DFT results

crystal, symmetry, system, theory, result
CsN3, R-3m, -, PBEsol+D3(BJ), "calculated direct gap E_g,dir 4.215 eV"
Pt7PdSi4, I-42m, -, DFT (PBEsol), polycrystalline longitudinal sound velocity 4.777 km/s; aggregate shear-wave velocity V_S 2.319 km/s; Debye temperature derived from elastic moduli 312.8 K
Bi2Ca2Sr2S, I4/mmm, -, evGW0@r²SCAN, "calculated direct gap E_g,dir 1.459 eV"
Rb2SeCl4IBr, I4mm, -, PET-OMat-S+D3(BJ) (machine-learned potential), cell volume per atom 31.3 Å³ per atom
LiNiBa2, R3m, -, PET-OMat-S (machine-learned potential), E_form 0.04 eV/atom
LaLuCo2Si2, Imma, -, DFT (PBEsol), a-axis length 5.443 angstrom; lattice constant b 5.450 angstrom; ρ 7.649 g cm⁻³; average nearest-neighbor distance ⟨d_NN⟩ 2.494 angstrom; average distance from La to its 18 nearest neighbors 3.420 angstrom
MnFe7, Im-3m, -, DFT (PBEsol), second-order elastic constant C44 148.3 GPa; maximum atom-resolved spin moment 2.119 Bohr magnetons; Poisson's ratio (Hill) 0.308; polycrystalline longitudinal sound velocity 6.659 km/s; aggregate shear-wave velocity V_S 3.511 km/s; Debye temperature derived from elastic moduli 528.9 K
AlZn2AuTe4, I-42m, -, DFT (r2SCAN), effective mass of electrons 0.10 m_0
CaBaTe2, R3m, keeping the BaSrTe2 lattice, B3LYP, calculated VBM–CBM gap 2.92 eV
AlGa3P4, Amm2, -, GFN1-xTB (tight binding), cell volume per atom 22.2 Å³ per atom
InHg2AgSe4, I-42m, -3% (001) biaxial strain, r²SCAN+D3(BJ), cell volume per atom 27.9 Å³ per atom
SnTaV2, Cmcm, -2.25% (001) biaxial strain, hybrid DFT (HSE06), minimum optical phonon frequency ω_min at the Γ point (imaginary modes negative) 78.61 1/cm